Task: estimate the DFT (r2SCAN) result for Ni2PtIn5 [R-3m].
Answer: theoretical electronic band gap 0.0 eV

Task: estimate the DFT (r2SCAN) result for CaPdGa2 [Cmcm].
Answer: theoretical electronic band gap 0.0 eV

Q: What does DFT-PBEsol give for TaO2(ClO2) [P2_1]?
A: The theoretical electronic band gap is 2.1 eV.

Task: estimate the r²SCAN+rVV10 result for anti-Th3P4-type La4Sb3.
Answer: theoretical electronic band gap 0.0 eV
As measured, La4Sb3 (I-43d) has a band gap of 0 eV (anti-Th3P4 type, a metal, no gap).

Q: What does r²SCAN+D4 give for AlSbI5 [C2/m]?
A: The theoretical electronic band gap is 1.4 eV.

Q: What does DD-RSH-CAM with spin-orbit coupling give for HgAlS2 [Amm2]?
A: The theoretical electronic band gap is 2.9 eV.

Task: estimate the hybrid DFT (HSE06) result for W2TcAsSe5 [Cm].
Answer: theoretical electronic band gap 1.4 eV

Q: What does hybrid DFT (HSE06) give for ThPN3 [Pm-3m]?
A: The theoretical electronic band gap is 0.0 eV.